Calculated properties

| formula | symmetry | case | theory | remark | result | observed |
|---|---|---|---|---|---|---|
| ilmenite-type LiNbO3 | R-3 | +2.4% biaxial strain in the (0001) plane, other dimensions held | DFT (PBEsol) | - | strain-induced change in total energy 12.36 meV per atom; direction-averaged in-plane stress σip (positive for tension) 7.126 GPa | - |
| cubic zirconium dialuminide | Fd-3m | - | DFT (PBEsol) | - | Voigt–Reuss–Hill shear modulus 98.07 GPa; VRH-averaged elastic modulus E 231.2 GPa; C11 256.9 GPa; C12 51.47 GPa; C44 95.10 GPa; Poisson's ratio (Hill) 0.179 | - |
| TiSn2S3Se3 | P3m1 | +1.6% biaxial strain in the (0001) plane | PBE+D3(BJ) | - | a-axis length 3.716 Å; unit cell dimension c 17.30 Å; density 4.963 g/cc; average nearest-neighbor distance 2.592 Å; shortest S–neighbor distance in the first coordination shell 2.458 Å; longest S bond length in the first coordination shell 2.602 Å | - |
| Y2SeTe2 | P-6m2 | on the lattice of Y2STe2 | DFT (r2SCAN) | - | theoretical minimum vertical band gap 1.797 eV | - |
| titanium nitride | - | on the lattice of ZrN | PW91 | - | DOS at the Fermi level 0.615 states/eV per atom; avg. Fermi velocity vF 5.276 10⁵ m/s | - |
| monoclinic NaCu2VF7 | C2/m | - | PBE+U | - | a-axis length 10.66 Å; b lattice parameter 7.085 Å; unit cell dimension c 3.980 Å; lattice angle β of the conventional cell 98.40 ° | - |
| marshite (copper(I) iodide) | - | -0.75% biaxial strain in the (111) plane | DFT-LDA | - | hole effective mass (harmonic mean over directions) 0.367 m0 | unstrained CuI (F-43m): hole mass 1.4 m_e (from emission band temperature shift, exciton-electron collision emission) |
| cadmium chromium sulfide thiospinel | - | - | DFT (r2SCAN) | - | a-axis length 10.28 Å; density 4.209 g/cc; average nearest-neighbor distance 2.435 Å | a = 10.243 Å (spinel), density 4.259 g/cm³ (spinel, theoretical full density) |
| monoclinic Ga3Al3As2Sb4 | Cm | - | DFT (r2SCAN) | - | hole effective mass (harmonic mean over directions) 0.180 m0 | - |
| tin monosulfide | - | sheet | PET-MAD-S 1.6 (machine-learned potential) | doubtful: it relaxed to a cell whose proportions differ from the given one's by over 8% | average in-plane Young's modulus of the sheet 21.83 N/m | - |
| trigonal Pb2SnTi3O9 | P-3m1 | - | HSEsol | - | theoretical band gap 2.39 eV | - |
| orthorhombic Ta2NbC3 | Ima2 | on the lattice of Ta2NbN3 | r²SCAN+rVV10 | - | density of electronic states g(E) within roughly 0.4 eV on either side of the Fermi level 0.522 states/eV per atom | - |